Calculated properties

(100)-oriented tetragonal HfPtPdCu surface (I-4m2, #119), 5.9 Å thick layer by DFT (PBEsol) => work function φ 4.5 eV
(100)-oriented tetragonal LiAgSO₄ surface (I-4, #82), 7.6 Å thick layer by DFT (PBEsol) => electron affinity 3.7 eV
wurtz-stannite Cu₂HgSiS₄, Ga replacing Cu, 1 of 8 replaced by DFT (r2SCAN) => calculated largest energy gap near the Fermi level 0.367 eV, calculated E_LUMO − E_HOMO 0.000 eV
tetragonal YCu₄Zn₂ (I4/mmm, #139) by DFT (r2SCAN) => calculated Eg 0.0 eV